- ZnSnS2 (P4mm): MACE-MPA-0 (machine-learned potential) (remark: doubtful: it includes the strain energy of another functional's geometry) formation energy -0.30 eV atom⁻¹
- Cl6CsRbSn (F-43m): rSCAN electron band mass 0.53 m₀
- Hf2N4TiV (P4mm), -2.4% axial strain in the [100] direction: PBEsol calculated bandgap 0.00 eV
- AlGaLu2O6 (Cm): SevenNet-l3i5 (machine-learned potential) bulk modulus B0 116 GPa